Computed values

According to PBEsol on r2SCAN+rVV10 geometries, a substrate-free ZrO2 film 6 cation layers thick, cut parallel to the (010) plane of the monoclinic P21/c crystal (HCl adsorbed on both faces, 1 per 27 Å² on each) (remark: not checked against measurements) has a surface energy (mean of both faces, relative to the crystal and free HCl at 0 K) of 0.63 J/m2, an energy relative to the bulk monoclinic (P21/c) phase and free HCl at 0 K of 176.3 meV per cation and an energy change from the bare film (per HCl taken up, negative if favorable) of -1.168 eV. According to DFT (PBEsol), the (4 3 -1) surface of W in Im-3m (unreconstructed, vicinal to (110)) (remark: not checked against measurements) has a surface energy of 3.82 J/m2. According to RPBE//rev-vdW-DF2, the (011) surface of RhSi in Pnma (outer planes as cut: Si2/Si2/Rh2/Rh2 at depths of 0.0/1.1/1.8/2.1 Å, axes: 5.6 × 3.1 × 6.4 Å) (remark: not checked against measurements) has a surface energy (at mid-range chemical potentials) of 1.65 J/m2. At the r2SCAN+rVV10 level, a freestanding HfO2 membrane with (110) faces and 12 cation layers, derived from the cubic Fm-3m polymorph (clean slab with symmetry constraints) (remark: not checked against measurements; keeps its phase only while its symmetry is held) shows a surface energy (mean of both faces) of 1.91 J/m2, an energy relative to the bulk monoclinic (P21/c) phase of 559.0 meV per cation, an energy above the lowest structure found for this film of 60 meV per cation and a magnitude of the difference between its faces' vacuum levels of 0.00 eV. At the LDA on r2SCAN+rVV10 geometries level, a substrate-free Hf0.5Zr0.5O2 film 8 cation layers thick, cut parallel to the (-101) plane of the monoclinic P21/c crystal (alternating Hf and Zr planes, -3% biaxial strain, clean surfaces) (remark: not checked against measurements) shows a surface energy (mean of both faces, relative to the equally strained crystal) of 1.63 J/m2, an energy relative to the bulk monoclinic (P21/c) phase without strain of 447.3 meV per cation, an energy of the equally strained crystal that it was cut from relative to the bulk monoclinic (P21/c) phase without strain of 27.7 meV per cation and a magnitude of the difference between its faces' vacuum levels of 0.00 eV. At the RPBE//rev-vdW-DF2 level, the (310) facet of AlCu in #12 (outer planes as cut: Al/Cu/Cu/Al2 at depths of 0.0/0.2/0.5/0.9 Å, axes: 12.1 × 4.1 × 6.9 Å) (remark: not checked against measurements) shows a surface energy (at mid-range chemical potentials) of 1.28 J/m2. At the HSE06 on r2SCAN+rVV10 geometries level, a free-standing (110) film of 3 cation layers cut from zinc blende (F-43m) GaN (indexed on a 4.5 × 4.5 × 4.5 Å cell, bare) (remark: not checked against measurements) shows a surface energy (mean of both faces) of 2.01 J/m2, an energy relative to the bulk wurtzite (P63mc) phase of 1216.6 meV per cation, an energy of the crystal that it was cut from relative to the bulk wurtzite (P63mc) phase of 18.1 meV per cation and a magnitude of the difference between its faces' vacuum levels of 0.00 eV. According to PBEsol on r2SCAN+rVV10 geometries, a free-standing θ-Al2O3(010) slab (C2/m) with 9 cation layers (clean slab, indexed to a 11.8 × 2.9 × 5.6 Å bulk cell) (remark: not checked against measurements) has a surface energy (mean of both faces) of 1.92 J/m2, an energy relative to the bulk α (corundum, R-3c) phase of 521.6 meV per cation, an energy of the crystal that it was cut from relative to the bulk α (corundum, R-3c) phase of 94.7 meV per cation and a magnitude of the difference between its faces' vacuum levels of 0.00 eV.